Computed values

Si<sub>2</sub>Cl<sub>6</sub>* → 2 SiCl<sub>3</sub>* reaction on silicon-terminated NiSi<sub>2</sub>(111) carrying a 5.2 nm⁻² CH<sub>2</sub>CHCH<sub>2</sub> precoverage, slab area 1.15 × 10⁻¹⁴ cm² per cell by optB88-vdW//rev-vdW-DF2 (remark: the same calculation in rev-vdW-DF2 missed its lab check on clean surfaces' barriers; the layer has a lower arrangement that the search missed; the barrier may be too high, as the path starts above the reactants' lowest state; the surface itself rearranges; the layer rearranges into a higher form than its reference, and a lower one may exist; the search may have missed a lower arrangement of the layer; the barrier may be too low, as DFT didn't follow the whole path) → TS energy vs. gas-phase reactant 5.96 eV
aniline adsorbed on fluorinated monoclinic ZrO2(001), with 7.5 bridging F per nm², associative (non-dissociative) adsorption at 0.93 nm⁻² by r2SCAN+rVV10 → d<sub>min</sub>(N_ads-Zr_surf) 2.43 Å, largest change in d(C–N) from the free to the adsorbed molecule 0.046 Å, largest change in d(N–H) from the free to the adsorbed molecule 0.014 Å, largest change in C-C bond length on adsorption -0.010 Å
third intermediate in the aqueous cleavage of the Si-O bond of Si(OSiH3)3-OH (a cluster model of SiO2) by water (helped by NH3), 3 further explicit waters, etchant at 1 mol/L, associative path; at this point: adduct by B3LYP-D4/C-PCM (remark: a structure keeps a stray imaginary mode) → Si(central)–O(leaving) bond length 1.856 Å
MgAl<sub>2</sub>O<sub>4</sub> glass, one H2 molecule, most favorable site in one cell, center to nearest glass atom 2.45 Å before insertion, shortest contact after insertion 2.28 Å for H–O by r2SCAN on r2SCAN+rVV10 geometries (remark: not checked against measurements; a learned potential made the glass) → gas insertion energy E<sub>ins</sub> (w.r.t. the free gas, negative for binding) 0.24 eV
formation of SiHI<sub>2</sub> and HBr from SiH<sub>2</sub>I<sub>2</sub> and a free Br atom via gas-phase abstraction by r2SCAN-D4//ωB97X-D3(BJ) (remark: the same calculation in ωB97M-V missed its lab check on activation energies; the saddle lies below the separated products) → 298 K activation enthalpy for the doublet channel measured from the separated-reactant asymptote -43.8 kJ mol⁻¹
Ga<sub>2</sub>O<sub>3</sub> (R-3c), corundum structure, uniaxial tension along [10-10], all other stress components relaxed by HSE06 on r2SCAN geometries (remark: on a coarse k-mesh that may miss the band edges) → band-gap energy at the highest point of the r2SCAN stress–strain curve 3.88 eV
Al(CH3CH(CH2)CH3)2(EtCp) adsorbed on Al-terminated NiAl(100) by detailed balance with unit sticking on optB88-vdW//rev-vdW-DF2 (remark: the same calculation in rev-vdW-DF2 missed its lab check on binding energies; a bond is so stretched that an adsorbate may be little more than its pieces; an adsorbate's ring lies on the surface, and has nearly left its metal; some starts fell apart, so it may be short-lived) → log10 k<sub>des</sub> (s⁻¹) at 200 °C -12.8, log10 k<sub>des</sub> (s⁻¹) at 300 °C -6.9, log10 k<sub>des</sub> (s⁻¹) at 400 °C -2.7
θ-Al<sub>2</sub>O<sub>3</sub>, Al vacancy adjacent to a N substitutional on O, charge -1, spin 1/2, on the Al site with 4 O at a mean 1.77 Å and the O site with 3 Al at a mean 1.79 Å, about C1 symmetry, nucleus: N with 1 O at 1.35 Å and 2 Al at 1.89 to 2.02 Å, part of the defect and with the most spin by HSE (remark: this charge is never the stable one) → ¹⁴N A-tensor eigenvalue of smallest magnitude -8.41 MHz, ¹⁴N A-tensor eigenvalue of intermediate magnitude -9.60 MHz, largest-magnitude principal value of the ¹⁴N hyperfine tensor 84.0 MHz, core contribution to A<sub>iso</sub>(¹⁴N) -30.4 MHz
AlN in the flat-layer P6_3/mmc-type hexagonal structure (planarity imposed), with Mg on 6.25% and W on 2.08% of cation sites, unstressed, disorder represented by a single Al<sub>44</sub>Mg<sub>3</sub>WN<sub>48</sub> quasirandom cell by HSE06 on r2SCAN+rVV10 geometries (remark: not checked against measurements) → energy relative to the wurtzite phase 170.0 meV per formula unit
TiTaN<sub>2</sub> (I4<sub>1</sub>/amd), Pd substitutional on Ti, atomically ordered alloy by RPBE on r2SCAN geometries (remark: not checked against measurements) → Pd impurity formation energy, referenced to bulk Pd and bulk Ti 4.65 eV
Y substituting for Hf at the 180° domain wall on (010) in ferroelectric orthorhombic (Pca2_1) Hf<sub>0.5</sub>Zr<sub>0.5</sub>O<sub>2</sub>, tetragonal pattern not reversed, polar layers in register, cations ordered plane by plane alternating along c, biaxially strained -1% across the polar axis, charge -1, defect at (0, 0, 0) of the non-polar parent's unit cell, 53 Å² of wall per defect, wall moves with O kept in its cation tetrahedron by LDA on r2SCAN+rVV10 geometries (remark: not checked against measurements; may be far too low, as this method favours a form midway through the step) → energy barrier for moving the defect-free domain wall over the same wall area 0.025 eV
WO<sub>3</sub> (P2<sub>1</sub>/c), Pt in an interstitial position by DD-RSH-CAM (remark: a lower state may be missing; spin-orbit coupling matters here, and is left out; less sure for a partly filled d or f shell; an unsure finite-size correction; the carriers may be the host's own; a charge may not be stable; this method missed its lab check) → (5+/6+) defect level above the top of the valence band 0.95 eV, (5+/6+) defect level below the bottom of the conduction band 2.91 eV